## GaEt3 adsorbed on Mo(110), with half a layer of O in threefold hollows (2×1), coverage 0.89 per nm², intact
r2SCAN+rVV10 results
remark: not checked against measurements; at best metastable, as a reacted form is lower in r2SCAN+rVV10
adsorption energy, defined as E(adsorbate/surface) − E(surface) − E(free adsorbate): -1.31 eV

## GeBr4 adsorbed on hydroxylated α-Al2O3(0001), with 15.3 bridging OH per nm², coverage 0.73 per nm², intact
ωB97M-V//r2SCAN+rVV10 results
remark: not checked against measurements
adsorption energy, defined as E(adsorbate/surface) − E(surface) − E(free adsorbate): -0.59 eV